DFT results

InGaZnO4 in the amorphous phase, Ga atom (bonded to 4 O; 2.77 Å from the defect) at an O vacancy (charge +2; the missing O was bonded to 1 In and 2 Ga; nearest metals In at 2.1 Å, Ga at 2.6 Å, Ga at 2.7 Å, Ga at 2.8 Å and Zn at 3.0 Å) by HSE06 on r2SCAN geometries (remark: such values missed their lab check; a learned potential made the glass; includes a lasting rearrangement of the glass) => ⁷¹Ga quadrupolar coupling constant C_Q 27.8 MHz